crystal	space group	case	functional	remark	WF [eV]
HoNi2B2C	I4/mmm, #139	(100) facet, 5.2 Å film	PBEsol	-	4.06
CaLaCuGa	F-43m, #216	(110) facet, 10.2 Å film	PBEsol	-	3.05
MgTi5	P-6m2, #187	(11-20) facet, 8.8 Å film	HSE06	-	3.40
SrPt2GaGe	P4/nmm, #129	(100) facet, 6.5 Å film	r2SCAN+D3(BJ)	-	3.65
Ru4RhPt3	P4mm, #99	(110) facet, 5.7 Å film	r²SCAN	-	5.11
CeNbO4	C2/c	(010) surface, 5.6 Å film	PBEsol	-	3.81
Hf3Sb	I-4, #82	(100) facet, 11.1 Å film	HSE06	-	3.54
YbRu2Si2	I4/mmm, #139	(100) facet, 6.2 Å film	r²SCAN	-	4.34
HfSbSe4	C2/m, #12	atomically thin sheet, 1 layer	optB88-vdW	doubtful	6.07
Heusler ScCu2Ga	Fm-3m, #225	(110) facet, 4.3 Å film	HSE06	-	3.70
AuIn2Sn2Sb	R-3m, #166	(11-20) facet, 8.1 Å film	r2SCAN+SOC	-	4.39
Ba3O2	I41md	(110) surface, 5.5 Å film	PBEsol	-	2.35
Ti2Mo3	C2/m	(100) surface, 12.7 Å film	r2SCAN+rVV10	-	3.56
Zr2SSe3	-	Cl substituting for Se (Cl_Se) (site 3 of 3) in a sheet, 1 in 18	r²SCAN	doubtful	5.01
W2Rh3Zn	P4/mmm, #123	(110) facet, 5.9 Å film	HSE06	-	4.66
Nb2CrRuN2	P4mm, #99	(110) facet, 4.3 Å film	HSE06	doubtful	3.93
Ti6CSb2	Fm-3m, #225	(101) facet, 4.8 Å film	BEEF-vdW	-	4.20
ScIrCoGa	F-43m, #216	(110) facet, 12.9 Å film	BLYP	-	3.84
SnSi3CGe3	Amm2	(010) surface, 20.6 Å film	HSE06	-	4.64
Ti2Co2Cu	P4/mbm	(100) surface, 10.0 Å film	r²SCAN	-	3.93
LiRuO3	P2_1/m, #11	(001) facet, 14.2 Å film	r²SCAN	-	6.01
Co2B	I4/mcm	(100) surface, 4.9 Å film	HSE06	doubtful	3.57
NbW2Mo2S10	-	atomically thin sheet	r²SCAN	-	5.96
AgCu	R-3m, #166	(11-20) facet, 5.5 Å film	rMS-RPBEl	-	3.98